DFT results

[r²SCAN+rVV10] Cs4KCuO2S (P4/mmm): hole effective mass mh* in the (001) plane = 1.8 m₀, hole effective mass along c = 30 m₀
[r²SCAN+rVV10] Rb2UGeTe4 (P2/m, #10): hole mass along the b-axis = 0.35 m₀, mh* along [101] = 11 m₀
[r²SCAN+rVV10] LaY3Te6 (P21/m): hole effective mass mh* at 6° to the [10−1] axis = 0.22 m₀, hole mass along the b-axis = 0.93 m₀, hole effective mass mh* at 8° to the [101] axis = 1.0 m₀
[r²SCAN] MgAm2(BO3)2 (C2/m, #12): hole effective mass along [100] = 1.8 m₀, hole mass along the b-axis = 3.3 m₀
[r²SCAN+U+rVV10] CsMnCl4 (C2/m): valence-band hole effective mass at an angle of 7° to a = 4.2 m₀, hole mass along the b-axis = 15 m₀, effective hole mass along a direction tilted 7° from the normal to the a–b plane = 27 m₀
[r²SCAN+rVV10] CsZnPuSe3 (Cmcm, #63): hole effective mass along c = 0.44 m₀, hole effective mass along [100] = 2.6 m₀
[r²SCAN+rVV10] K3Pr2TmTe6 (C2/m, #12): hole effective mass along [100] = 0.40 m₀, hole mass along the b-axis = 0.40 m₀, hole effective mass perpendicular to the ab plane = 2.1 m₀
[r²SCAN] Yb2TeO6 (P321): hole effective mass mh* in the (001) plane = 42 m₀, hole effective mass along c = 16 m₀
[r²SCAN] KNaCmTaO5 (P4/nmm, #129): hole effective mass mh* in the (001) plane = 2.0 m₀
[r²SCAN] K3HSe2O8 (C2/c, #15): hole effective mass along c = 3.4 m₀, hole mass along the b-axis = 3.9 m₀
[r²SCAN+rVV10] RbK4CuAs2 (P6_3/mmc, #194): hole effective mass mh* in the (001) plane = 3.4 m₀, hole effective mass along c = 14 m₀
[r²SCAN+rVV10] Na2YAcSe4 (P2/m, #10): hole effective mass along a* = 0.85 m₀, hole effective mass along c = 1.9 m₀, hole mass along the b-axis = 2.1 m₀
[r²SCAN+U] Na2Ni5O10 (P-1, #2): hole effective mass mh* at 4° to the [111] axis = 6.5 m₀, valence-band hole effective mass at an angle of 17° to a = 25 m₀
[r²SCAN+U] CaCrGe2O6 (P2_1/c, #14): hole mass along the b-axis = 5.3 m₀
[r²SCAN] FrAsBrF3 (C2/m, #12): effective hole mass along a direction tilted 20° from the normal to the a–b plane = 1.1 m₀, hole mass along the b-axis = 7.8 m₀, mh* along [10−1] = 37 m₀
[r²SCAN] NaSbS2 (C2/m, #12): hole mass along the b-axis = 0.057 m₀, hole effective mass along c = 0.57 m₀, hole effective mass along a* = 9.2 m₀
[r²SCAN+rVV10] RbPaSeS2 (P4/mmm, #123): hole effective mass mh* in the (001) plane = 0.88 m₀, hole effective mass along c = 0.33 m₀
[r²SCAN+rVV10] Rb2KHg2Cl7 (I4/mmm, #139): hole effective mass mh* in the (001) plane = 0.77 m₀
[r²SCAN] Cs2Hg2F7 (P-1, #2): hole effective mass along [100] = 1.1 m₀, hole effective mass mh* at 17° to the [01−1] axis = 7.9 m₀, effective hole mass along a direction tilted 20° from the normal to the a–b plane = 22 m₀
[r²SCAN] margarite-2M1 (CaAl4Si2O10(OH)2): hole effective mass along [100] = 9.7 m₀, hole mass along the b-axis = 13 m₀
[r²SCAN+rVV10] Ce4MnBr5 (C2/m, #12): hole mass along the b-axis = 2.7 m₀, hole band mass in a direction inclined at 4° to [001] = 23 m₀
[r²SCAN] SrIn2Si2O8 (P2_1/c, #14): hole effective mass along c = 2.1 m₀, hole mass along the b-axis = 27 m₀
[r²SCAN+rVV10] CsBaAs (Pnma, #62): hole mass along the b-axis = 0.92 m₀, hole effective mass along [100] = 1.6 m₀, hole effective mass along c = 1.7 m₀
[r²SCAN+U] BaCr2(P2O7)2 (P-1, #2): hole effective mass along [100] = 5.6 m₀